the reaction Ru(acac)3(g) + 5 O3(g) → Ru(s) + 6 CO2(g) + 9 CO(g) + 21/2 H2(g) (acac: acetylacetonate) was studied in rev-vdW-DF2 (remark: this method missed its lab check, putting depositions too far uphill), where its electronic reaction energy equals -23.34 eV, its reaction free energy with each gas at 1 bar (200 °C) equals -38.65 eV, its reaction free energy with each gas at 1 bar (300 °C) equals -41.33 eV and its reaction free energy with each gas at 1 bar (400 °C) equals -44.02 eV. Within optB88-vdW//rev-vdW-DF2, the reaction Sc(Me-amd)3(g) + SiH4(g) → ScSi(s) + 3 C2H4(g) + 6 HCN(g) + 13/2 H2(g) (Me-amd: N,N'-dimethylacetamidinate) (remark: this method missed its lab check, putting depositions too far uphill) is found to have an electronic reaction energy of 14.23 eV, a reaction free energy with each gas at 1 bar (200 °C) of 3.43 eV, a reaction free energy with each gas at 1 bar (300 °C) of 1.54 eV and a reaction free energy with each gas at 1 bar (400 °C) of -0.36 eV. the reaction MoF5(g) + 5/4 SiHCl3(g) + 5/4 H2(g) → Mo(s) + 5/4 SiF4(g) + 15/4 HCl(g) was studied in optB88-vdW//rev-vdW-DF2 (remark: this method missed its lab check, putting depositions too far uphill), where its electronic reaction energy equals -2.55 eV, its reaction free energy with each gas at 1 bar (200 °C) equals -3.25 eV, its reaction free energy with each gas at 1 bar (300 °C) equals -3.40 eV and its reaction free energy with each gas at 1 bar (400 °C) equals -3.55 eV. the reaction 3 MoBr4(g) + SiHCl3(g) + 11/2 H2(g) → Mo3Si(s) + 3/2 Br2(g) + 9 HBr(g) + 3 HCl(g) was studied in RPBE//rev-vdW-DF2 (remark: this method missed its lab check, putting depositions too far uphill), where its electronic reaction energy equals 5.45 eV, its reaction free energy with each gas at 1 bar (200 °C) equals 2.98 eV, its reaction free energy with each gas at 1 bar (300 °C) equals 2.49 eV and its reaction free energy with each gas at 1 bar (400 °C) equals 2.02 eV.